- BeHgZn2Te4 (space group Pm), +3% biaxial strain in the (001) plane: PBEsol longest distance from Hg to its first shell of neighbours 2.808 Å, strain normal to the (001) plane -2.247 %
- In4Ag3Au (space group P3m1), +0.8% [0001] uniaxial strain: RPBE theoretical band gap 0.00 eV